DFT results

regular Zr-O bond near the interface of an orthorhombic Hf0.5Zr0.5O2(100) film on amorphous SiO2, 0.6 Å into the orthorhombic Hf0.5Zr0.5O2 from interface 1, total charge 0, reaction: Zr-O + H2O → Zr-OH + H-O
functional: r2SCAN meta-GGA
remark: one path at one site in one model; a route with other bond changes is lower; not checked against measurements
saddle-point energy relative to the neutral site and H2O at infinite separation: 0.23 eV

an O vacancy near the interface of amorphous Al2O3 on amorphous SiO2, 6.1 Å into the amorphous SiO2 from interface 1, total charge 0, reaction: among the atoms of Si-Si + H2O, a step that breaks O-H and forms Si-H
functional: RPBE
remark: one path at one site in one model; a more direct path may be much lower; may include a change elsewhere in the stack; the top is that of the reactants' approach, before the bond breaks; the bond breaks after this top; not checked against measurements
saddle-point energy relative to the neutral site and H2O at infinite separation: -0.01 eV

regular Si-O bond near the interface of Si4O5N2 on Si(001), 1.4 Å into the amorphous Si4O5N2 from interface 1, total charge 0, reaction: among the atoms of Si-O + H2O, a step that breaks O-H and forms Si-O and O-H
functional: r2SCAN+rVV10
remark: one path at one site in one model; a more direct path may be much lower; not checked against measurements
saddle-point energy relative to the neutral site and H2O at infinite separation: 1.37 eV

O vacancy in the vicinity of the a-SiO2/a-La2O3 interface, 1.2 Å into the amorphous SiO2 from interface 1, total charge 0, reaction: Si-Si + H2O → Si-OH + H-Si
functional: r2SCAN+rVV10
remark: one path at one site in one model; a route with other bond changes is lower; not checked against measurements
saddle-point energy relative to the neutral site and H2O at infinite separation: 1.17 eV